Computed values

TiSn2SSe5 [P3m1] was studied in rev-vdW-DF2, where its calculated bandgap energy equals 0.0 eV.